Simulation summary

Q: What does derived from AMSET without the carriers' screening of phonons (r2SCAN's bands fitted to HSE06's, with spin-orbit coupling), and from the phonons' Boltzmann equation (r2SCAN+U) give for Sr4Cu2O7 [P21/c]?
A: The peak figure of merit with holes at 300 K for the calculated lattice is 0.0211.

Task: estimate the a fit to the RPA's screening (on r2SCAN's bands) result for Pb2B2O5 [P21/c].
Answer: inverse range of the screening 1.31 Å⁻¹

Q: What does r2SCAN meta-GGA give for MnRhZn6 [P4/mmm]?
A: The formation energy is -0.24 eV per atom.

Q: What does r2SCAN+U give for NaTi(HPO4)(PO4) [Pc]?
A: The net magnetic moment is 0.00 μB per atom.